Simulation summary

Compound & System & Theory & Remark & Molecular adsorption energy (negative if bound) [eV] \\
\hline
amorphous HfO$_{2}$ surface bearing 6.7 OH groups per nm² & tris(acetylacetonato)ruthenium adsorbed, 2.39 nm² cell & rev-vdW-DF2//r2SCAN+rVV10 & not checked against measurements; one patch of a glass that a learned potential made & -1.19 \\